DFT results

| crystal | system | method | remark | result |
|---|---|---|---|---|
| P substituting for Al at the NiAl(110)/Ta-terminated WC-type TaN(0001) coincidence interface | 1 solute per 1.51 nm², 13:20 surface unit cell match, twist angle 16.1°, TaN strain 1.5% and -0.6% | DFT (r2SCAN) | this method missed its lab check; an idealized interface, with no sites tried inside the TaN; the host has moments that may be an artifact; the conductor would break within itself first | Rice-Wang change in the work of separation per solute atom (negative if embrittling) (solute on the NiAl fracture surface) 0.56 eV; change in the work of separation per area (solute on the NiAl fracture surface) 0.06 J/m² |
| reaction Co(iPr-dad)2* → Co(CH3CH(CH3)NCHCNCH(CH3)CH3)(iPr-dad)* + H* on Co/Si-terminated CoSi(100) | iPr-dad: 1,4-diisopropyl-1,4-diazabutadiene | r2SCAN+rVV10//rev-vdW-DF2 | this method puts whole depositions too far uphill; the energy of spin polarization is rev-vdW-DF2's; an adsorbed state has a lower form, perhaps behind a barrier; the slab's lower magnetic state isn't used | reaction energy (each species adsorbed separately) -2.10 eV |
| Mg atom occupying the B lattice site of a freestanding h-BN single layer | - | rev-vdW-DF2 | depends on the cell's size; not checked against measurements | formation energy when neutral (from hcp Mg and α-B) 5.45 eV |
| single adsorbed iridium atom on (100)-oriented copper strained 1.5% in biaxial tension | - | r2SCAN+rVV10 | not checked against measurements | hopping diffusion barrier in the easiest direction 1.166 eV; barrier for exchange with a surface atom 0.525 eV |